First-principles data

Formula; Functional; Remark; Closest Pd contact distance at the base of the step [Å]; Bader partial charge at the base of the step [e]; Absolute Hirshfeld spin magnetic moment at the base of the step [Bohr magnetons]
a single Hf adatom at a B step (with a triangular microfacet) of Pd(111); PBEsol; "the adatom is metastable, as it's lower once it enters or rearranges the surface; the program warned about an electronic state"; 2.48; 1.50; 0.00